{"formula": "NbWMo₄", "sg": "Cmm2, no. 35", "xc": "PBEsol", "vL (polycrystal) [km/s]": 6.056, "polycrystalline transverse sound velocity [km/s]": 3.193, "Debye temperature from elastic constants [K]": 424.3}
{"formula": "TaCo₂Ni", "sg": "P4/mmm, no. 123", "xc": "PBEsol", "vL (polycrystal) [km/s]": 5.937, "polycrystalline transverse sound velocity [km/s]": 3.319, "Debye temperature from elastic constants [K]": 484.8}
{"formula": "Ba₃Mg₃SbAs₂H₃", "sg": "R3, no. 146", "xc": "PBEsol", "vL (polycrystal) [km/s]": 4.002, "polycrystalline transverse sound velocity [km/s]": 2.408, "Debye temperature from elastic constants [K]": 281.0}
{"formula": "B₄P₂AsSb", "sg": "Pmm2, no. 25", "xc": "PBEsol", "vL (polycrystal) [km/s]": 8.181, "polycrystalline transverse sound velocity [km/s]": 5.213, "Debye temperature from elastic constants [K]": 716.7}